Relaxed structures from a DFT study of these cases:
- solid Zr(hmds)2(NMe2)Cl; molecular crystal
- gaseous Zr(hmds)2(NMe2)Cl

They can include metastable forms, forms that only their symmetry keeps from distorting, and reference structures, such as a clean host or a free molecule. Many lattices were held, and may come from another functional.

The crystal (ZrSi4C14H42N3Cl), relaxed in rev-vdW-DF2 with the lattice free:
{"group": "P2_1/c", "cell": {"a": 10.166, "b": 28.996, "c": 17.942, "beta": 105.64}, "sites": [["C", "4e", 0.0343, 0.5969, 0.8425], ["C", "4e", 0.0598, 0.5972, 0.2866], ["C", "4e", 0.0652, 0.0505, 0.4536], ["C", "4e", 0.0745, 0.5675, 0.4502], ["C", "4e", 0.0807, 0.7042, 0.6345], ["C", "4e", 0.0852, 0.2249, 0.6854], ["C", "4e", 0.1527, 0.0985, 0.8779], ["C", "4e", 0.1651, 0.6673, 0.089], ["C", "4e", 0.1747, 0.168, 0.0858], ["C", "4e", 0.1773, 0.5391, 0.6779], ["C", "4e", 0.1983, 0.7188, 0.4984], ["C", "4e", 0.2015, 0.1944, 0.2921], ["C", "4e", 0.2063, 0.0859, 0.6773], ["C", "4e", 0.2124, 0.2342, 0.5248], ["C", "4e", 0.2822, 0.0296, 0.0003], ["C", "4e", 0.2908, 0.521, 0.9785], ["C", "4e", 0.2929, 0.6665, 0.8227], ["C", "4e", 0.302, 0.0561, 0.2177], ["C", "4e", 0.3246, 0.2098, 0.8251], ["C", "4e", 0.3349, 0.0773, 0.4261], ["C", "4e", 0.3372, 0.6511, 0.6205], ["C", "4e", 0.3381, 0.5815, 0.4003], ["C", "4e", 0.4151, 0.048, 0.8701], ["C", "4e", 0.4165, 0.5273, 0.818], ["C", "4e", 0.4275, 0.6874, 0.0398], ["C", "4e", 0.4406, 0.1967, 0.0544], ["C", "4e", 0.4416, 0.652, 0.2014], ["C", "4e", 0.4672, 0.1556, 0.6611], ["Cl", "4e", 0.2424, 0.7084, 0.3139], ["Cl", "4e", 0.2545, 0.5382, 0.1758], ["H", "4e", 0.0072, 0.6817, 0.5942], ["H", "4e", 0.0185, 0.6268, 0.8025], ["H", "4e", 0.0211, 0.5265, 0.0521], ["H", "4e", 0.0224, 0.2159, 0.7247], ["H", "4e", 0.0235, 0.2482, 0.6411], ["H", "4e", 0.0238, 0.0837, 0.4276], ["H", "4e", 0.0304, 0.0537, 0.0656], ["H", "4e", 0.0343, 0.7387, 0.6329], ["H", "4e", 0.043, 0.6109, 0.9013], ["H", "4e", 0.0504, 0.0899, 0.233], ["H", "4e", 0.0625, 0.0973, 0.9009], ["H", "4e", 0.068, 0.6046, 0.4622], ["H", "4e", 0.0714, 0.6328, 0.3096], ["H", "4e", 0.0858, 0.1766, 0.1073], ["H", "4e", 0.0863, 0.5245, 0.6368], ["H", "4e", 0.0949, 0.6902, 0.6931], ["H", "4e", 0.0984, 0.686, 0.0396], ["H", "4e", 0.1018, 0.5984, 0.2359], ["H", "4e", 0.1049, 0.1931, 0.6567], ["H", "4e", 0.1083, 0.0561, 0.5163], ["H", "4e", 0.1142, 0.2017, 0.316], ["H", "4e", 0.1166, 0.668, 0.1371], ["H", "4e", 0.1181, 0.1087, 0.8166], ["H", "4e", 0.1193, 0.2205, 0.5369], ["H", "4e", 0.1314, 0.5803, 0.8426], ["H", "4e", 0.1315, 0.5506, 0.5042], ["H", "4e", 0.134, 0.6899, 0.4691], ["H", "4e", 0.1362, 0.1564, 0.0252], ["H", "4e", 0.1401, 0.7492, 0.9804], ["H", "4e", 0.1481, 0.5726, 0.6978], ["H", "4e", 0.1701, 0.6309, 0.0716], ["H", "4e", 0.1715, 0.1658, 0.2506], ["H", "4e", 0.1841, 0.2472, 0.4648], ["H", "4e", 0.187, 0.026, 0.018], ["H", "4e", 0.1962, 0.1018, 0.6197], ["H", "4e", 0.2103, 0.692, 0.8146], ["H", "4e", 0.2158, 0.0695, 0.1716], ["H", "4e", 0.2187, 0.5498, 0.9753], ["H", "4e", 0.2214, 0.1258, 0.9094], ["H", "4e", 0.2282, 0.1387, 0.12], ["H", "4e", 0.2364, 0.1138, 0.7209], ["H", "4e", 0.2467, 0.2022, 0.8561], ["H", "4e", 0.2551, 0.5459, 0.6466], ["H", "4e", 0.2596, 0.6387, 0.7792], ["H", "4e", 0.2677, 0.6236, 0.5904], ["H", "4e", 0.2841, 0.2053, 0.5276], ["H", "4e", 0.2869, 0.1824, 0.3402], ["H", "4e", 0.2872, 0.1079, 0.3931], ["H", "4e", 0.2884, 0.7196, 0.4756], ["H", "4e", 0.2896, 0.0605, 0.6873], ["H", "4e", 0.3073, 0.6507, 0.8806], ["H", "4e", 0.3215, 0.5094, 0.0392], ["H", "4e", 0.3347, 0.0833, 0.2616], ["H", "4e", 0.3382, 0.6174, 0.4205], ["H", "4e", 0.3391, 0.0591, 0.0324], ["H", "4e", 0.3441, 0.5016, 0.5191], ["H", "4e", 0.3534, 0.1768, 0.8033], ["H", "4e", 0.3668, 0.7046, 0.987], ["H", "4e", 0.3694, 0.0872, 0.4878], ["H", "4e", 0.3709, 0.1723, 0.6625], ["H", "4e", 0.3751, 0.6413, 0.6818], ["H", "4e", 0.3822, 0.5344, 0.964], ["H", "4e", 0.3845, 0.581, 0.3513], ["H", "4e", 0.3874, 0.0496, 0.1919], ["H", "4e", 0.3955, 0.1853, 0.9941], ["H", "4e", 0.396, 0.5603, 0.8433], ["H", "4e", 0.3977, 0.6491, 0.2512], ["H", "4e", 0.4034, 0.561, 0.4478], ["H", "4e", 0.4037, 0.0629, 0.8123], ["H", "4e", 0.4159, 0.2238, 0.867], ["H", "4e", 0.4253, 0.652, 0.5956], ["H", "4e", 0.4265, 0.0683, 0.4075], ["H", "4e", 0.4318, 0.617, 0.176], ["H", "4e", 0.4391, 0.6508, 0.0258], ["H", "4e", 0.4486, 0.1596, 0.2773], ["H", "4e", 0.4562, 0.1422, 0.6017], ["H", "4e", 0.4654, 0.0141, 0.8716], ["H", "4e", 0.4699, 0.2031, 0.4443], ["H", "4e", 0.4781, 0.5055, 0.8647], ["H", "4e", 0.4796, 0.5345, 0.778], ["H", "4e", 0.4838, 0.1253, 0.7004], ["H", "4e", 0.4841, 0.0709, 0.9122], ["H", "4e", 0.4843, 0.7236, 0.4483], ["H", "4e", 0.4956, 0.167, 0.0865], ["N", "4e", 0.0784, 0.0643, 0.6803], ["N", "4e", 0.1415, 0.0119, 0.3175], ["N", "4e", 0.1491, 0.5021, 0.3363], ["N", "4e", 0.3483, 0.7478, 0.1581], ["N", "4e", 0.361, 0.2363, 0.1887], ["N", "4e", 0.4194, 0.6879, 0.8167], ["Si", "4e", 0.1576, 0.5594, 0.3693], ["Si", "4e", 0.2087, 0.0285, 0.4149], ["Si", "4e", 0.2454, 0.708, 0.6055], ["Si", "4e", 0.2457, 0.0418, 0.8934], ["Si", "4e", 0.248, 0.2481, 0.2454], ["Si", "4e", 0.2544, 0.0012, 0.2602], ["Si", "4e", 0.2955, 0.2179, 0.0923], ["Si", "4e", 0.3435, 0.6914, 0.1212], ["Zr", "4e", 0.0687, 0.5019, 0.2173], ["Zr", "4e", 0.4288, 0.7465, 0.2767]]}

A free molecule (14 C, 1 Cl, 42 H, 3 N, 4 Si and 1 Zr atoms), relaxed in rev-vdW-DF2:
65
pbc="F F F"
H -0.897 1.03 4.145
H -1.916 -0.249 3.415
H -2.564 1.4 3.612
H -1.791 3.199 2.146
H -0.519 2.855 0.932
H -0.112 2.907 2.673
H -0.188 -1.689 3.997
H 1.382 -2.138 4.706
H 0.592 -3.211 3.523
H 2.691 1.007 2.158
H 2.671 0.457 3.849
H 1.182 1.082 3.098
H 3.294 -3.187 1.901
H 3.918 -2.048 3.11
H 3.973 -1.621 1.386
H 1.12 -0.799 -3.079
H 1.938 0.547 -3.9
H 0.197 0.278 -4.148
H 1.948 2.091 0.066
H 3.014 1.683 -1.299
H 2.27 0.385 -0.326
H -0.158 3.318 -3.43
H 1.592 3.354 -3.139
H 0.477 3.92 -1.876
H 1.434 -4.536 1.393
H 0.629 -5.145 -0.07
H -0.331 -4.357 1.207
H -1.5 -2.991 -1.088
H -0.254 -3.172 -2.342
H -0.775 -1.56 -1.879
H 2.688 -1.683 -1.59
H 2.422 -3.4 -1.97
H 3.322 -2.942 -0.509
H -3.933 -0.286 -1.064
H -3.817 0.925 0.235
H -4.742 1.287 -1.227
H -1.838 1.762 -4.211
H -3.583 1.577 -3.929
H -2.505 0.166 -3.788
H -2.534 3.687 -0.369
H -1.862 4.082 -1.969
H -3.6 3.763 -1.788
Cl -2.771 -1.786 1.11
N -1.164 1.174 2.035
N 0.716 -1.319 0.919
N -0.854 0.984 -1.141
C -1.654 0.818 3.363
C -0.882 2.599 1.937
C 0.784 -2.157 3.779
C 2.085 0.485 2.915
C 3.365 -2.12 2.158
C 1.003 0.246 -3.398
C 2.099 1.378 -0.763
C 0.616 3.162 -2.663
C 0.631 -4.328 0.67
C -0.562 -2.565 -1.473
C 2.471 -2.667 -1.148
C -3.827 0.789 -0.86
C -2.587 1.247 -3.589
C -2.597 3.457 -1.445
Si 1.693 -1.275 2.385
Si 0.648 1.411 -1.959
Si 0.842 -2.673 -0.199
Si -2.384 1.611 -1.752
Zr -1.002 -0.219 0.558
